gaseous VO2Br, name: bromodioxovanadium
functional: binary-encounter-Bethe (BEB) theory on G0W0 levels//ωB97X-D3(BJ)
remark: not checked against measurements
σ$_{ion}$ (total, electron impact, 100 eV): 10.2 Å²
σ$_{ion}$ (total, electron impact, 200 eV): 8.42 Å²
σ$_{ion}$ (total, electron impact, 500 eV): 5.15 Å²
σ$_{ion}$ (total, electron impact, 1000 eV): 3.18 Å²

the transition state of the gas-phase protolysis SiBr2F2 + HF → SiBrF3 + HBr, singlet path
functional: ωB97X-D3(BJ)
absolute value of the imaginary frequency: 300 cm⁻¹
sum of Hirshfeld atomic charges Σq over the fragment from reactant 1: -0.11 e

Pca2₁ Hf$_{0.5}$Zr$_{0.5}$O$_2$:C (1.56% anion-site substitution, 1.56% of O sites vacant for charge compensation), fully relaxed, single Hf$_{16}$Zr$_{16}$CO$_{62}$ SQS
functional: DFT-r2SCAN
orientationally averaged static dielectric constant, clamped cell: 25.4
ε$_{11}$^S (static, a = long axis): 20.6
ε$_b$ at fixed strain (static): 27.7
κ along the polar axis c (static, fixed strain): 27.9

alpha-quartz SiO$_2$ [P3$_2$21, trigonal], $\mathrm{C_{O}}$-$\mathrm{Na_{i}}$ complex, ground-state configuration in each charge state
functional: HSEsol
remark: the supercell may bias an open shell's anisotropy; not checked against measurements
slope of the defect formation energy versus biaxial strain in the (001) plane (tensile positive) for charge state 0: -95 meV/%
minimum ∂E$_{form}$/∂ε over orientations, uniaxial tension along [100] with lateral relaxation, charge state 0: -60 meV/%
rate of change of the formation energy with uniaxial-stress tensile strain along [100], q = 0, highest value over orientations: -20 meV/%

reaction Hf(N(CH3)2)3(NH3)(Cp)* → Hf(N(CH3)2)3(NH2)(Cp)* + H* on Hf/N-terminated HfN(100)
functional: harmonic transition-state theory on optB88-vdW//rev-vdW-DF2
remark: the same calculation in rev-vdW-DF2 missed its lab check on barriers; a much lower path may exist
log10 k$_f$(200 °C) in s⁻¹: -4.4
log10 k$_f$(300 °C) in s⁻¹: -1.5
log10 k$_f$(400 °C) in s⁻¹: 0.5
300 °C reverse rate constant per site at unit coverages, log10(k/s⁻¹): -17.1

cubic Y$_2$O$_3$ [Ia-3, cubic], $\mathrm{N_{O}}$-$\mathrm{V_{Y}}$ complex, charge 0, spin 1, on the Y site with 6 O at a mean 2.28 Å, about C1 symmetry, nucleus: N with 1 O at 1.26 Å and 2 Y at 2.70 to 2.75 Å, part of the defect and with the most spin
functional: DD-PBE0 on HSE06 geometries
isotropic part of the nitrogen-14 hyperfine tensor: 22.7 MHz
nitrogen-14 anisotropic hyperfine parameter (A∥ − a)/2: -18.5 MHz
C$_Q$(¹⁴N): 2.01 MHz
net spin within the atom's Voronoi cell: 1.347 electrons

clean (010)-oriented NiSi surface (Pnma convention, b shorter than a and c), C atom (bonded to H, N and C, and to Si of the surface) of intact adsorbed pyrrole, adsorbate coverage of 0.89 per nm²
functional: r²SCAN on r²SCAN+rVV10 geometries
remark: the thin slab distorts; the surface is metastable, as it has a lower form
Q$_{Bader}$ of C (ground state): -0.37 e
final-state Bader charge of C, including the core-hole charge: -0.93 e
gain in QTAIM electron population of the adsorbate due to the core hole (exaggerates the charge transfer): 0.60

an O vacancy in amorphous In-Ga oxide (In:Ga = 1:1), 32 sampled sites that can trap electrons, Fermi level at the conduction band minimum
functional: DFT-r2SCAN
remark: a learned potential made the glass; not checked against measurements
fraction of sites with stable charge state 0: 9 %